DFT results

We ran HSE06 ΔSCF on r2SCAN+rVV10 geometries on a surface O atom (bonded to 2 Hf, and to Si of the adsorbate; 0.1 Å below the adsorbate-free surface's top heavy atom) beside reacted Si(OEt)4 (split into C6H15O3Si (on Hf and O) and C2H5O (on Hf)) on fluorinated monoclinic HfO2(001), with 7.6 bridging F per nm² (coverage 0.95 per nm²) (remark: its lab check passed, but had no case like this; one of several forms of this termination; the surface is metastable, as it has a lower form; other products may be lower) and found that its O 1s core ionization energy (relative to the vacuum level of the surface with no adsorbate, calibrated using one experimental peak) is 537.52 eV and its O 1s binding energy shift relative to the substrate peak is 1.04 eV.